## Hg7Se3Te4 [Cm], neutral Hg vacancy (site 4 of 7), 42-atom cell
hybrid DFT (HSE06) results
calculated energy of the lowest unoccupied state relative to the highest occupied state: 0.000 eV

## Al6 Ge4 Pt1 Y2 [R-3m], neutral Pt vacancy (VPt), 52 atoms per supercell
DFT (r2SCAN) results
avg. 1NN radial relaxation around the defect (+ outward, − inward): -0.090 Å
largest atomic shift in the host crystal: 0.269 Å

## Nb1 Te3 [Cmcm], nanosheet, layer count 1
DFT-LDA results
D(E) averaged from about 0.2 eV below to about 0.2 eV above E_F: 0.512 states/eV per atom

## Ni2ZnSnPb3 [Cm]
hybrid DFT (HSE06) results
D(E) averaged from about 0.4 eV below to about 0.4 eV above E_F: 0.334 states/eV per atom
energy of mixing ΔE_mix (reference states: Ni2ZnSn4 and Ni2ZnPb4, both in space group R-3m): 0.665 meV per atom